Ga7 In1 Se5 Te3 (P3m1, no. 156), +1.5% biaxial strain in the (0001) plane
functional: HSE06+D3
a-axis lattice constant: 3.966 Å
unit-cell edge length c: 33.27 Å
calculated density: 5.058 g/cm³
mean nearest-neighbour (NN) spacing: 2.531 Å
smallest first-neighbour distance of selenium: 2.521 Å
d_max from Se to its first coordination shell: 2.527 Å